Simulation summary

cubic Sc$_{2}$O$_{3}$, N on the O site, charge +2, C1 symmetry by RPBE at r2SCAN's lattice => d(N–O) at the defect 1.385 Å